Calculated properties

Si, substitutional tungsten atom (WSi), charge 0, spin 1, about Td symmetry, nucleus: W with 4 Si at 2.44 to 2.45 Å, part of the defect and with the most spin; HSE06; atomic spin population (Voronoi partitioning): 1.645 electrons; s-projected spin magnetization within the atom's PAW sphere: 0.129 electrons; spin-up minus spin-down p occupation in the atom's PAW sphere: -0.002 electrons; d-projected spin magnetization within the atom's PAW sphere: 1.270 electrons; Nf↑ − Nf↓ in the atom's PAW sphere: -0.001 electrons